Simulation summary

| Formula | Space group | System | Method | Remark | Energy of formation [eV] |
|---|---|---|---|---|---|
| Ti2Al | P-62m | neutral Al vacancy, 36-atom cell, Al-rich | DFT-HSE06 | doubtful: it includes the strain energy of another functional's geometry | 3.82 |
| r-BN | R3m | neutral B interstitial, 64-atom cell, B-rich | DFT-HSE06 | doubtful: it includes the strain energy of another functional's geometry | 6.30 |
| monoclinic Cd5 S3 Se3 Zn1 | Pm, no. 6 | neutral cadmium self-interstitial, 24-atom cell, chemical potentials of the pure elements | DFT-PBEsol | - | 2.39 |
| hexagonal As1 C2 Se1 Ti4 | P-6m2, no. 187 | neutral vacancy on the carbon sublattice, 32-atom cell, chemical potentials of the pure elements | PET-OMAD-S (machine-learned potential) | - | 2.74 |
| tetragonal Ga1 Pd9 Sn2 | I4mm, no. 107 | neutral gallium-on-tin antisite (site 2 of 2), 24-atom cell, chemical potentials of the pure elements | MACE-MPA-0 (machine-learned potential) | - | 0.23 |
| hexagonal C1 Ga2 Ti6 | P-62m, no. 189 | neutral interstitial hydrogen, 27-atom cell, chemical potentials of the pure elements | PET-OMat-S (machine-learned potential) | - | -0.61 |
| AgNi5Te8 | I-4m2 | neutral Ag-on-Ni antisite (4-fold site), 28-atom cell, from the pure elements | DFT-r2SCAN | - | 0.21 |
| trigonal S4 Sn1 Ti1 | P3m1, no. 156 | neutral sulfur self-interstitial, 36-atom cell, chemical potentials of the pure elements | MACE-MPA-0+D3(BJ) (machine-learned potential) | - | 0.44 |
| monoclinic Cd1 Hg5 Se2 Te4 | Cm, no. 8 | neutral tellurium-on-selenium antisite (next to 4 Hg), 36-atom cell, chemical potentials of the pure elements | DFT-r2SCAN | doubtful: it includes the strain energy of another functional's geometry | 0.17 |
| tetragonal Ag3 Co3 Cu1 Ir1 | P-4m2, no. 115 | neutral silver-on-iridium antisite, 32-atom cell, chemical potentials of the pure elements | DFT-r2SCAN | doubtful: it includes the strain energy of another functional's geometry | -0.61 |
| rhombohedral Al2 C1 N2 Ti5 | R-3m, no. 166 | neutral nitrogen-on-carbon antisite, 40-atom cell, chemical potentials of the pure elements | DFT-r2SCAN | - | -2.07 |
| monoclinic As1 In3 N2 | Cm, no. 8 | neutral vacancy on the nitrogen sublattice (site 4 of 4), 36-atom cell, chemical potentials of the pure elements | rMS-RPBEl | doubtful: it includes the strain energy of another functional's geometry | 0.61 |
| orthorhombic ordered In0.75Ga0.25P0.75Sb0.25 | Amm2, no. 38 | neutral gallium self-interstitial, 32-atom cell, chemical potentials of the pure elements | DFT-r2SCAN | - | 2.66 |
| tetragonal Ca2 Cu4 Ge3 Pt1 | P-4m2, no. 115 | neutral vacancy on the germanium sublattice (4-fold site), 30-atom cell, chemical potentials of the pure elements | DFT-r2SCAN | doubtful | 1.58 |
| cubic Ag1 Cl6 Pd1 Tl2 | Fm-3m, no. 225 | neutral vacancy on the thallium sublattice, 40-atom cell, chemical potentials of the pure elements | DFT-r2SCAN | doubtful | 2.13 |
| triclinic ordered Ga0.25Al0.75N | P-1, no. 2 | neutral vacancy on the aluminum sublattice (site 2 of 3), 32-atom cell, chemical potentials of the pure elements | DFT-r2SCAN | - | 8.01 |
| rhombohedral Ca2 Rh1 Zn3 | R-3m, no. 166 | neutral vacancy on the calcium sublattice, 24-atom cell, chemical potentials of the pure elements | DFT-PBEsol | - | 1.27 |
| cubic Ir1 Ti3 | Fm-3m, no. 225 | neutral vacancy on the iridium sublattice, Ir-rich limit, 32-atom supercell | PET-OMAD-S (machine-learned potential) | - | 5.03 |
| orthorhombic Au1 Ba3 Ga1 | Fmmm, no. 69 | neutral vacancy on the gallium sublattice, 30-atom cell, chemical potentials of the pure elements | r2SCAN+SOC | - | 1.82 |
| hexagonal Ga3 Pd2 Sr1 | P6/mmm, no. 191 | neutral vacancy on the gallium sublattice, 36-atom cell, chemical potentials of the pure elements | BEEF-vdW | doubtful: it includes the strain energy of another functional's geometry | 0.93 |
| trigonal As (arsenic) | P-3m1, no. 164 | neutral interstitial nitrogen, 36-atom cell, chemical potentials of the pure elements | OFR2 | doubtful: it includes the strain energy of another functional's geometry | 1.92 |
| orthorhombic Ca5 Ga2 In1 | Fmmm, no. 69 | neutral calcium-on-gallium antisite, 32-atom cell, chemical potentials of the pure elements | DFT-HSE06 | doubtful: it includes the strain energy of another functional's geometry | 2.05 |
| trigonal Hf4 Se10 Ta1 | P-3m1, no. 164 | neutral hafnium-on-selenium antisite (site 3 of 5), 45-atom cell, chemical potentials of the pure elements | rVV10 | - | 3.92 |
| orthorhombic ordered In0.75Ga0.25Sb | Pmm2, no. 25 | neutral vacancy on the antimony sublattice (next to 1 Ga and 3 In), 32-atom cell, chemical potentials of the pure elements | vdW-DF-cx | doubtful: it includes the strain energy of another functional's geometry | 2.06 |